Calculated properties

Within LAK on r2SCAN geometries, an In atom (bonded to 6 O; 3.45 Å from the defect) at an O vacancy (charge 0; the missing O was bonded to 3 In; nearest metals In at 1.6 Å, In at 1.9 Å, In at 2.3 Å, In at 3.3 Å and In at 3.5 Å) in amorphous In-Ga oxide (In:Ga = 2:1) (remark: such values missed their lab check, which had only other elements; a learned potential made the glass) is found to have a ¹¹⁵In NQCC (C_Q) of 197 MHz.
An In atom (bonded to 6 O at 2.13 to 2.43 Å) in indium zinc oxide (amorphous, 5 In per 1 Zn) (defect-free, quenched sample 7) was studied in HSE06 on r2SCAN geometries (remark: such values missed their lab check, which had only other elements; a learned potential made the glass), where its ¹¹⁵In NQCC (C_Q) equals 187 MHz.
Within LAK on r2SCAN geometries, an In atom (neighbours O at 2.01, 2.05, 2.07, 2.25 and 2.44 Å; nearest metal In at 3.06 Å; 2.28 Å from the defect) at an O vacancy (charge +2; the missing O was bonded to 3 In and 1 Ga; nearest metals In at 2.3 Å, In at 2.4 Å, Ga at 2.4 Å, In at 2.5 Å and Ga at 3.7 Å) in amorphous indium gallium zinc oxide with an atomic ratio of In:Ga:Zn = 3:2:1 (remark: such values missed their lab check, which had only other elements; a learned potential made the glass) is found to have a ¹¹⁵In NQCC (C_Q) of -339 MHz and a η (EFG) of 0.63.